With r2SCAN+rVV10, we obtain for barium calcium telluride (BaCaTe<sub>2</sub>) [P6<sub>3</sub>/mmc] an average electron effective mass of 0.49 mₑ.
Calculations on GdYO2Se [P3m1] with r2SCAN meta-GGA yield an average electron effective mass of 0.86 mₑ.
Calculations on thallium mercury chromium fluoride (TlHgCrF<sub>6</sub>) [P312] with r2SCAN+U yield an average electron effective mass of 1.10 mₑ.
With r2SCAN meta-GGA, we obtain for sodium gold hydride (Na<sub>2</sub>AuH<sub>5</sub>) [I4mm] an average electron effective mass of 0.46 mₑ.
With r2SCAN meta-GGA, we obtain for lanthanum praseodymium neodymium nitride (LaPr<sub>2</sub>NdN<sub>4</sub>) [P2/m] an average electron effective mass of 0.14 mₑ.
With r2SCAN meta-GGA, we obtain for Ca2SiO4 [C2/c] an average electron effective mass of 0.49 mₑ.
With r2SCAN+rVV10, we obtain for thallium samarium hafnium sulfide (Tl<sub>3</sub>Sm<sub>3</sub>HfS<sub>8</sub>) [R-3m] an average electron effective mass of 0.60 mₑ.
Calculations on neodymium samarium chloride (NdSmCl<sub>3</sub>) [C2/m] with r2SCAN+rVV10 yield an average electron effective mass of 1.70 mₑ.